Calculated properties

The (100) surface of SrCa4S5 (C2/m) (17.5 Å film) was studied in PET-MAD-S 1.6 (machine-learned potential), where its surface energy equals 1.32 J/m2.
Within MS0, a (100) slab of monoclinic GaIn₅P₆ (C2) (6.2 Å thick film) (remark: doubtful: it includes the strain energy of another functional's geometry) is found to have a surface energy of 0.76 J/m2.
A (110) slab of tetragonal La₂Sr (I4/mmm) (10.6 Å thick film) was studied in r²SCAN+SOC, where its surface energy equals 0.60 J/m2.
A (010) slab of monoclinic SnGa₃Pd (P2₁/m) (5.8 Å thick film) was studied in r2SCAN, where its surface energy equals 0.70 J/m2.
A (100) slab of tetragonal CuRhTi₆ (I4/mmm) (4.3 Å thick film) was studied in r2SCAN, where its surface energy equals 1.90 J/m2.
Within HSE06, a (010) slab of orthorhombic InSnAuSe₃ (Cmcm) (13.9 Å thick film) is found to have a surface energy of 0.15 J/m2.
A (112̄0) slab of rhombohedral Sc₂Te₃ (R3̄) (7.0 Å thick film) was studied in PBEsol, where its surface energy equals 0.58 J/m2.
Within r²SCAN+SOC, the (010) surface of Ag5SnSe6 (C2/m) (5.8 Å film) (remark: doubtful: it includes the strain energy of another functional's geometry) is found to have a surface energy of 0.48 J/m2.